Calculated properties

Formula; System; Method; Remark; C44 [GPa]; C55 [GPa]; C66 [GPa]
polar o-ZrO2 with 9.38% of the cations replaced by Ti; unstressed, one Zr29Ti3O64 special quasi-random structure, single-domain, long axis labelled 1, positive 3 along the polarization relative to the fluorite parent phase; LDA; not checked against measurements; 81; 82; 124
polar orthorhombic (Pca21) ZrO2 with La on 6.25% of the cation sites and compensating vacancies on 1.56% of the O sites; (111) film at +1% biaxial strain, one quasi-random Zr30La2O63 cell, single domain, axis 1 the long one and 3 along the polarization as counted from fluorite; PBEsol; not checked against measurements; 73; 64; 94
polar orthorhombic (Pca21) Hf0.5Zr0.5O2 with Ba on 6.25% of the cation sites and compensating vacancies on 3.12% of the O sites; stress-free, one quasi-random Hf15Zr15Ba2O62 cell, single domain, axis 1 the long one and 3 along the polarization as counted from fluorite; PBEsol; not checked against measurements; 81; 74; 98
polar o-Hf0.5Zr0.5O2 with 3.12% of the cations replaced by C; unstressed, one Zr16Hf15CO64 special quasi-random structure, single-domain, long axis labelled 1, positive 3 along the polarization relative to the fluorite parent phase; r²SCAN; not checked against measurements; 83; 81; 116
polar orthorhombic (Pca21) ZrO2 with C on 3.12% of the cation sites; stress-free, one quasi-random Zr31CO64 cell, single domain, axis 1 the long one and 3 along the polarization as counted from fluorite; r²SCAN; not checked against measurements; 78; 76; 109
polar o-HfO2 with 6.25% of the cations replaced by Si; (111) film, 0% biaxial strain, Hf30Si2O64 SQS cell, single domain, axis 1 = long axis, axis 3 ∥ P (fluorite reference); LDA; not checked against measurements; 88; 66; 111
polar orthorhombic (Pca21) Hf0.5Zr0.5O2 with Sc on 12.5% of the cation sites and compensating vacancies on 3.12% of the O sites; (001) film at 0% biaxial strain, one quasi-random Hf14Zr14Sc4O62 cell, single domain, axis 1 the long one and 3 along the polarization as counted from fluorite; r²SCAN; not checked against measurements; 71; 57; 92
La,Nb-codoped polar orthorhombic HfO2 (Pca2₁) with 3.12% La and 3.12% Nb on the cation sites; unstressed, one Hf30LaNbO64 special quasi-random structure, single-domain, long axis labelled 1, positive 3 along the polarization relative to the fluorite parent phase; r²SCAN+rVV10; not checked against measurements; 95; 94; 135
Ga,Ta-codoped polar orthorhombic Hf0.5Zr0.5O2 (Pca2₁) with 3.12% Ga and 3.12% Ta on the cation sites; unstressed, one Hf15Zr15GaTaO64 special quasi-random structure, single-domain, long axis labelled 1, positive 3 along the polarization relative to the fluorite parent phase; LDA; not checked against measurements; 87; 93; 130
ZrO2:(Al,F) in the polar Pca2₁ phase, 3.12% cation-site Al and 1.56% anion-site F; unstressed, one Zr31AlO63F special quasi-random structure, single-domain, long axis labelled 1, positive 3 along the polarization relative to the fluorite parent phase; r²SCAN+rVV10; not checked against measurements; 85; 83; 118
polar orthorhombic (Pca21) Hf0.5Zr0.5O2; (001) film at -1% biaxial strain, one quasi-random Hf16Zr16O64 cell, single domain, axis 1 the long one and 3 along the polarization as counted from fluorite; r²SCAN+rVV10; not checked against measurements; 96; 102; 145
polar o-HfO2 with 75% of the cations replaced by Zr; unstressed, one Zr24Hf8O64 special quasi-random structure, single-domain, long axis labelled 1, positive 3 along the polarization relative to the fluorite parent phase; r²SCAN; not checked against measurements; 89; 87; 126
calcium-doped Hf0.5Zr0.5O2 in the polar Pca2_1 phase, Ca on 6.25% of cation sites with compensating V_O on 3.12% of O sites; (111) film, +2% biaxial strain, Hf15Zr15Ca2O62 SQS cell, single domain, axis 1 = long axis, axis 3 ∥ P (fluorite reference); PBEsol; not checked against measurements; 67; 51; 80
Hf0.5Zr0.5O2:(Nb,N) in the polar Pca2₁ phase, 12.5% cation-site Nb and 6.25% anion-site N; unstressed, one Hf14Zr14Nb4O60N4 special quasi-random structure, single-domain, long axis labelled 1, positive 3 along the polarization relative to the fluorite parent phase; LDA; not checked against measurements; 90; 96; 135
barium-doped Hf0.5Zr0.5O2 in the polar Pca2_1 phase, Ba on 9.38% of cation sites with compensating V_O on 4.69% of O sites; unstressed, one Zr15Hf14Ba3O61 special quasi-random structure, single-domain, long axis labelled 1, positive 3 along the polarization relative to the fluorite parent phase; LDA; "not checked against measurements; a more distorted form of the stress-free polar phase is lower"; 76; 67; 69
ferroelectric orthorhombic (Pca2_1) HfO2 with 6.25% uncompensated oxygen vacancies (per O site); no applied stress, Hf32O60 model cell, single-domain crystal, axis convention: 1 the longest axis, 3 parallel to P on the fluorite-referenced branch; PBEsol; not checked against measurements; 89; 91; 132